Simulation summary

| formula | case | functional | remark | ν_res for phonon scattering [THz] |
|---|---|---|---|---|
| 4H-SiC | fluorine-for-carbon substitution (FC), 4H polytype, hexagonal (h) C site, neutral, 1 unpaired electron, F relaxed off the site | PBEsol (partly with r²SCAN force constants) + T-matrix | not checked against measurements; leaves out scattering by the defect's spin or reorientation; from a small supercell, whose images affect the defect strongly; rough, as an atom is too loosely held to be harmonic | 3.5 |